Computed values

[r2SCAN meta-GGA] NiGe (101̄0) [P6/mmm], slab thickness = 5.7 Å (remark: doubtful: the k-mesh, or the interpolation on it, may be too coarse): density of states N(E) averaged over approximately EF ± 0.2 eV = 0.590 states/eV per atom
[r2SCAN meta-GGA] Ni₇CaSr₂B₂ [C2/m], Pt on the Ni site (6-fold site), 1/21 substitution: density of states N(E) averaged over approximately EF ± 0.4 eV = 0.347 states/eV per atom
[HSE06 hybrid DFT] Al₂AgAu₂Mg (112̄0) [P3̄m1], slab thickness = 9.0 Å (remark: doubtful): density of states N(E) averaged over approximately EF ± 0.2 eV = 0.294 states/eV per atom
[r2SCAN meta-GGA] Sn3Si5C6Ge2 [P1], P substituting for C (site 4 of 6), 1 in 12 (remark: doubtful: the cells may differ in a second way, such as a distortion that only some of them made, so their differences needn't come from the stated change): density of states N(E) averaged over approximately EF ± 0.4 eV = 0.169 states/eV per atom
[HSE06 hybrid DFT] Sc₅N₄ [R3̄m], neutral missing Sc atom (site 3 of 3), supercell of 36 atoms, under nitrogen-rich conditions (remark: doubtful: it includes the strain energy of another functional's geometry): E_form = 1.47 eV
[r2SCAN meta-GGA] SnNiSb₂ (112̄0) [P3m1], slab thickness = 4.1 Å (remark: doubtful: it includes the strain energy of another functional's geometry): surface energy per unit area = 0.41 J m-2
[DFT-LDA] ScSiSe₃ [R3̄], atomically thin sheet, 2-layer-thick film: effective mass of electrons = 0.66 m₀
[r2SCAN meta-GGA] SnCu₅As [P4/mmm], Pb on the As site, 1/4 substitution: energy of substitution = 1.28 eV
[r2SCAN meta-GGA] SrGeF [R-3m]: cell length a = 4.087 Å, unit-cell parameter c = 25.98 Å, theoretical density = 4.751 g/cm³, mean nearest-neighbor separation = 2.522 Å, minimum atomic pair distance r_min = 2.500 Å
[r2SCAN+SOC] HfPo (112̄0) [P6₃/mmc], slab thickness = 9.3 Å (remark: doubtful: it includes the strain energy of another functional's geometry): surface energy per unit area = 0.61 J m-2
[DFT (PBEsol)] Bi2OS2 [Cmc21], Sn substituting for Bi (3-fold site), 1 in 12: energy of substitution = 0.49 eV
[r2SCAN meta-GGA] Au2Cu2Sn [P4/mbm], (100) surface, 3.5 Å film (remark: doubtful): work function = 4.41 eV
[optB88-vdW] MoTaN (101) [P4/nmm], slab thickness = 5.7 Å: density of states N(E) averaged over approximately EF ± 0.2 eV = 0.759 states/eV per atom
[PET-MAD-S 1.6 (machine-learned potential)] Cs2Ga3 [I4/mmm], (101) surface, 17.3 Å film: surface energy per unit area = 0.17 J m-2
[r2SCAN meta-GGA] BaSr2S3 [Immm], Lu substituting for Sr, 1 in 10: cell length a = 4.307 Å, length of lattice vector b = 6.146 Å, unit-cell parameter c = 13.01 Å, average distance from the impurity site to the 6 nearest atoms = 2.803 Å, ΔV/V (per-atom volumes) = -2.634 %
[vdW-DF-cx] Ti₂Si [I4/mcm]: calculated band gap = 0.00 eV
[r2SCAN meta-GGA] Au₅Pd₄ (100) [I4/mmm], slab thickness = 4.3 Å: work function = 4.83 eV
[HSE06 hybrid DFT] ordered In₀.₂₅Ga₀.₇₅P₀.₅As₀.₅ [Pmm2], Sn on the In site (next to 2 As and 2 P), 1/4 substitution: calculated width of the largest electronic gap close to EF = 1.333 eV, calculated HOMO-LUMO energy gap ΔEHL = 0.000 eV
[HSE06 hybrid DFT] PdIr₂Fe [R3̄m]: net magnetization = 1.25 Bohr magnetons per atom
[r2SCAN+SOC] A15 Nb₃Te, Br on the Te site, 1/16 substitution: density of states N(E) averaged over approximately EF ± 0.4 eV = 0.520 states/eV per atom
[HSE06 hybrid DFT] ordered Hf₀.₅Ti₀.₅NiSi₀.₂₅Ge₀.₇₅ [Cm]: enthalpy of mixing ΔH_mix from the R3m end members HfTiNi₂Si₂ and HfTiNi₂Ge₂ = 3.285 meV per atom
[r2SCAN-L] NdAlH6 [R-3m]: density of states N(E) averaged over approximately EF ± 0.2 eV = 0.694 states/eV per atom, spin polarization P close to the Fermi level = 100 %, largest atomic spin magnetic moment = 2.824 μB
[DFT-LDA] stannite ZnCu₂GeSe₄ [I4̄2m], Re on the Cu site, 1/8 substitution (remark: doubtful: it includes the strain energy of another functional's geometry): energy of substitution = 3.37 eV
[TM] TiCoGe [P31m]: density of states N(E) averaged over approximately EF ± 0.4 eV = 0.719 states/eV per atom, spin polarization P close to the Fermi level = 7.45 %, largest atomic spin magnetic moment = 0.420 μB